DFT results

With transition-state theory on r2SCAN+rVV10, we obtain for the reaction O-H* + HfI4 → O-HfI3* + HI at a full inhibitor layer of (dimethylamino)trimethylsilane (bound by SiMe3(NMe2) + H* → SiC3H9* + C2H7N; 2.5 per nm²) on a-HfO2 (6.7 OH/nm²) (1.19 nm² cell, gas at 10 Pa) (remark: not checked against measurements; one patch of a glass that a learned potential made; with estimated vibrations) an Arrhenius parameter E_a for the rate constant from the adsorbed state at 250 °C of 1.44 eV, a lg(k_rev/s⁻¹), T = 250 °C of 0.1, an Arrhenius desorption energy E_des of the gaseous product, T = 250 °C of 0.33 eV and a log10 of the attempt frequency for desorption of the volatile product in s⁻¹ at 250 °C of 15.5.
Calculations on the reaction Ru(tmm)(CO)3 → Ru(tmm)(CO)2* + CO* (Ru(tmm)(CO)3 = tricarbonyl(trimethylenemethane)ruthenium) at a full inhibitor layer of p-toluidine (bound by toluidine → C7H8N* + ½ H2; 5.6 per nm²) on clean (100)-oriented TiN surface (1.78 nm² cell, gas at 10 Pa) with transition-state theory on rev-vdW-DF2//r2SCAN+rVV10 (remark: not checked against measurements; a surface atom is drawn up, over an unknown barrier; from a constrained structure, not a true saddle; its electronic state is in doubt; with estimated vibrations) yield an Arrhenius parameter E_a for the rate constant from the adsorbed state at 250 °C of 6.69 eV, a log10(k/s⁻¹) from the adsorbed state at 250 °C of -53.1 and a log10 of the reactive sticking coefficient at 250 °C of -68.8.
With transition-state theory on rev-vdW-DF2//r2SCAN+rVV10, we obtain for the reaction [C2H4S2]H* + Hf(NMe2)4 → [C2H4S2]Hf(NMe2)3* + HNMe2 (Hf(NMe2)4 = tetrakis(dimethylamido)hafnium) at a full inhibitor layer of 1,2-ethanedithiol (bound by ethanedithiol + NH2* → C2H5S2* + NH3; 3.4 per nm²), less one molecule per cell, on amorphous Si3N4 with 4.3 NH2 and 4.3 NH per nm² (1.16 nm² cell, gas at 10 Pa) (remark: not checked against measurements; its edge-sharing tetrahedra may be unusually reactive; one patch of a glass that a learned potential made; the reference layer relaxed to a lower form; the slab has a lower form; with estimated vibrations) an Arrhenius parameter E_a for the rate constant from the adsorbed state at 250 °C of 0.22 eV, a log10(k/s⁻¹) from the adsorbed state at 250 °C of 11.0, a lg(k_rev/s⁻¹), T = 250 °C of 8.7 and a log10 of the reactive sticking coefficient at 250 °C of -2.5.
Calculations on the reaction Ru(acac)3 → C15H20O6Ru* + H* (by C-H scission; Ru(acac)3 = tris(acetylacetonato)ruthenium) at a full inhibitor layer of acetic acid (bound by AcOH → C2H3O2* + ½ H2; 7.6 per nm²) on clean (0001) facet of Ru (1.57 nm² cell, gas at 10 Pa) with transition-state theory on optB88-vdW//r2SCAN+rVV10 (remark: not checked against measurements; a higher saddle may lie on the way; the inhibitors move aside, over an unknown barrier; with estimated vibrations) yield an Arrhenius parameter E_a for the rate constant from the adsorbed state at 250 °C of 2.58 eV, a log10(k/s⁻¹) from the adsorbed state at 250 °C of -15.8 and a log10 of the reactive sticking coefficient at 250 °C of -28.0.
With transition-state theory on rev-vdW-DF2//r2SCAN+rVV10, we obtain for the reaction N-H* + HfCl4 → N-HfCl3* + HCl at a full inhibitor layer of butanethiol (bound by BuSH + NH2* → C4H9S* + NH3; 3.4 per nm²), less one molecule per cell, on Si(100)-(2×1) surface with one NH2 and one H per dimer and all NH2 groups aligned on one side of the row (1.18 nm² cell, gas at 10 Pa) (remark: not checked against measurements; from a constrained structure, not a true saddle; with estimated vibrations) an Arrhenius parameter E_a for the rate constant from the adsorbed state at 250 °C of 1.48 eV, a log10(k/s⁻¹) from the adsorbed state at 250 °C of 0.0, a lg(k_rev/s⁻¹), T = 250 °C of 10.5 and a log10 of the reactive sticking coefficient at 250 °C of -6.2.
With transition-state theory on optB88-vdW//r2SCAN+rVV10, we obtain for the reaction MoCl5 → MoCl4* + Cl* at a full inhibitor layer of (dimethylamino)trimethylsilane (bound by SiMe3(NMe2) → SiC5H14N* + ½ H2; 2.0 per nm²), less one molecule per cell, on clean (100) facet of Cu (1.01 nm² cell, gas at 10 Pa) (remark: not checked against measurements; with estimated vibrations) an Arrhenius parameter E_a for the rate constant from the adsorbed state at 400 °C of 0.35 eV, a log10(k/s⁻¹) from the adsorbed state at 400 °C of 10.6, a lg(k_rev/s⁻¹), T = 400 °C of 11.2 and a log10 of the forward rate per site in s⁻¹ at 400 °C, ignoring the reverse reaction of 4.1.
Calculations on the reaction O-H* + Al(iBu)3 → O-Al(iBu)2* + isobutane (Al(iBu)3 = triisobutylaluminium) at a full inhibitor layer of (dimethylamino)trimethylsilane (bound by SiMe3(NMe2) + H* → SiC3H9* + C2H7N; 0.7 per nm²) on SiOCH model surface of methylated a-SiO2 (2.8 Si-CH3/nm², 1.4 OH/nm²) (1.45 nm² cell, gas at 10 Pa) with transition-state theory on rev-vdW-DF2//r2SCAN+rVV10 (remark: not checked against measurements; one patch of a glass that a learned potential made; the slab may have a lower form; with estimated vibrations) yield an Arrhenius parameter E_a for the rate constant from the adsorbed state at 250 °C of 1.44 eV, a log10(k/s⁻¹) from the adsorbed state at 250 °C of -2.1, a lg(k_rev/s⁻¹), T = 250 °C of -10.8 and a log10 of the reactive sticking coefficient at 250 °C of -15.0.
Calculations on the reaction HfCl4 → HfCl3* + Cl* at a full inhibitor layer of aniline (bound by aniline → C6H6N* + ½ H2; 3.9 per nm²), less one molecule per cell, on distorted cubic TaN(100), bare (1.54 nm² cell, gas at 10 Pa) with transition-state theory on optB88-vdW//r2SCAN+rVV10 (remark: not checked against measurements; its electronic state is in doubt; the ideal slab's distortion is peculiar to this cell; with estimated vibrations) yield an Arrhenius parameter E_a for the rate constant from the adsorbed state at 250 °C of 0.88 eV, a log10(k/s⁻¹) from the adsorbed state at 250 °C of 4.6, a lg(k_rev/s⁻¹), T = 250 °C of 4.7 and a log10 of the forward rate per site in s⁻¹ at 250 °C, ignoring the reverse reaction of 4.0.
Calculations on the reaction O-H* + Hf(MeCp)2Me(OMe) → O-Hf(MeCp)2(OMe)* + CH4 (Hf(MeCp)2Me(OMe) = methoxo(methyl)bis(methylcyclopentadienyl)hafnium) on 4H-SiC(0001) slab with every top-layer silicon atom terminated by one OH group (0.98 nm² cell, gas at 10 Pa) with transition-state theory on HSE06-D3(BJ)//r2SCAN+rVV10 (remark: r2SCAN+rVV10 missed its lab check on sticking probabilities; on the hexagonally stacked one of this polytype's two terraces; the saddle may be that of another motion) yield an Arrhenius parameter E_a for the rate constant from the adsorbed state at 250 °C of 1.28 eV, a log10(k/s⁻¹) from the adsorbed state at 250 °C of -2.0, a lg(k_rev/s⁻¹), T = 250 °C of -5.1 and a log10 of the reactive sticking coefficient at 250 °C of -13.3.
Calculations on the reaction [C4H9S]* + CoCp2 → C5H5* + [C4H9S]Co(C5H5) (CoCp2 = bis(cyclopentadienyl)cobalt) at a full inhibitor layer of butanethiol (bound by BuSH → C4H9S* + ½ H2; 6.1 per nm²) on clean (0001) facet of Co (1.47 nm² cell, gas at 10 Pa) with transition-state theory on optB88-vdW//r2SCAN+rVV10 (remark: not checked against measurements; a structure isn't fully relaxed; an inhibitor lifts off the surface, over an unknown barrier; from a constrained structure, not a true saddle; its electronic state is in doubt; with estimated vibrations) yield an Arrhenius parameter E_a for the rate constant from the adsorbed state at 250 °C of 4.70 eV and a log10(k/s⁻¹) from the adsorbed state at 250 °C of -34.1.
With transition-state theory on r2SCAN+rVV10, we obtain for the reaction C5H4N* + H2 → pyridine + H* at a full inhibitor layer of pyridine (bound by pyridine → C5H4N* + ½ H2; 4.2 per nm²) on clean (111) facet of Pt (1.67 nm² cell, gas at 10 Pa) (remark: this method missed its lab check on layers' densities and losses) an Arrhenius parameter E_a for the rate constant from the adsorbed state at 250 °C of 0.36 eV, a log₁₀ of the Arrhenius prefactor for the surface reaction starting from the adsorbed state, in s⁻¹, at 250 °C of 10.9, a log10(k/s⁻¹) from the adsorbed state at 250 °C of 7.4, a lg(k_rev/s⁻¹), T = 250 °C of 6.9, an Arrhenius desorption energy E_des of the gaseous product, T = 250 °C of 1.04 eV and a log10 of the attempt frequency for desorption of the volatile product in s⁻¹ at 250 °C of 17.2.
Calculations on the reaction Ge-H* + MoF6 → Ge-F* + MoHF5 on H/Ge(100)-(2×1) at one H per dimer atom (1.28 nm² cell, gas at 10 Pa) with transition-state theory on r2SCAN+rVV10 (remark: this method missed its lab check on sticking probabilities; a higher saddle may lie on the way; an electron probably moves on adsorption; the path was followed in a higher electronic state) yield an Arrhenius parameter E_a for the rate constant from the adsorbed state at 250 °C of 1.00 eV, a log₁₀ of the Arrhenius prefactor for the surface reaction starting from the adsorbed state, in s⁻¹, at 250 °C of 11.0 and a log10(k/s⁻¹) from the adsorbed state at 250 °C of 1.4.
Calculations on the reaction O-H* + Hf(NMe2)4 → O-Hf(NMe2)3* + HNMe2 (Hf(NMe2)4 = tetrakis(dimethylamido)hafnium) at a full inhibitor layer of (dimethylamino)trimethylsilane (bound by SiMe3(NMe2) + H* → SiC3H9* + C2H7N; 2.8 per nm²), less one molecule per cell, on hydroxylated w-ZnO(0001) with 5.6 bridging OH nm⁻² (1.44 nm² cell, gas at 10 Pa) with transition-state theory on r2SCAN+rVV10 (remark: not checked against measurements; other bonds change too; the polar slab has an unscreened field; with estimated vibrations) yield an Arrhenius parameter E_a for the rate constant from the adsorbed state at 250 °C of 0.65 eV, a log₁₀ of the Arrhenius prefactor for the surface reaction starting from the adsorbed state, in s⁻¹, at 250 °C of 13.1, a log10(k/s⁻¹) from the adsorbed state at 250 °C of 6.8, a lg(k_rev/s⁻¹), T = 250 °C of 9.4 and a log10 of the reactive sticking coefficient at 250 °C of -0.1.
With transition-state theory on optB88-vdW//r2SCAN+rVV10, we obtain for the reaction Ru(tmm)(CO)3 → C7H5O3Ru* + H* (by C-H scission; Ru(tmm)(CO)3 = tricarbonyl(trimethylenemethane)ruthenium) at a full inhibitor layer of ethanol (bound by EtOH + OH* → C2H5O* + H2O; 5.7 per nm²) on (0001) surface of wurtzite CoO bearing 5.7 bridging OH groups per square nanometre, representing cobalt native oxide (1.40 nm² cell, gas at 10 Pa) (remark: not checked against measurements; an unconfirmed saddle; the inhibitors move aside, over an unknown barrier; this method nearly closes the oxide's gap; with estimated vibrations) an Arrhenius parameter E_a for the rate constant from the adsorbed state at 250 °C of 2.75 eV, a log10(k/s⁻¹) from the adsorbed state at 250 °C of -13.6 and a log10 of the forward rate per site in s⁻¹ at 250 °C, ignoring the reverse reaction of -24.0.
With transition-state theory on optB88-vdW//r2SCAN+rVV10, we obtain for the reaction Hf(NO3)4 → HfN4O12* (with its ring open) at a full inhibitor layer of acetic acid (bound by AcOH → C2H3O2* + ½ H2; 7.4 per nm²) on clean (110) facet of W (1.48 nm² cell, gas at 10 Pa) (remark: not checked against measurements; from a constrained structure, not a true saddle; its electronic state is in doubt; other bonds change too; the adsorbed precursor is ionized, so this holds only at about one per cell; the inhibitors move aside, over an unknown barrier; the top may be a constrained point on the way into the layer; with estimated vibrations) an Arrhenius parameter E_a for the rate constant from the adsorbed state at 250 °C of 1.66 eV and a log10(k/s⁻¹) from the adsorbed state at 250 °C of -4.8.
Calculations on the reaction [C6H6N]* + Si(OH)(OtBu)3 → OH* + [C6H6N]Si(OtBu)3* (Si(OH)(OtBu)3 = tris(tert-butoxy)(hydroxy)silane) at a full inhibitor layer of aniline (bound by aniline → C6H6N* + ½ H2; 2.6 per nm²), less one molecule per cell, on clean (110) facet of Mo (1.54 nm² cell, gas at 10 Pa) with transition-state theory on optB88-vdW//r2SCAN+rVV10 (remark: not checked against measurements; with estimated vibrations) yield an Arrhenius parameter E_a for the rate constant from the adsorbed state at 250 °C of 1.30 eV, a log10(k/s⁻¹) from the adsorbed state at 250 °C of -0.3, a lg(k_rev/s⁻¹), T = 250 °C of 1.0 and a log10 of the forward rate per site in s⁻¹ at 250 °C, ignoring the reverse reaction of -1.7.